First-principles data

r2SCAN on HSE06 geometries run on silicon (Si), Al–Fe complex (Al(Si)–Fe(i)), charge +1, spin 2, about Cs symmetry, nucleus: Si with 4 Si at 2.36 to 2.40 Å and 1 Fe at 2.90 Å, 2.9 Å from the atom with the most spin, mean of 2 alike (remark: the isotropic part lacks core polarization) finished: isotropic ²⁹Si hyperfine coupling a = -5.80 MHz, axial ²⁹Si hyperfine coupling b (A∥ = a + 2b) = -0.46 MHz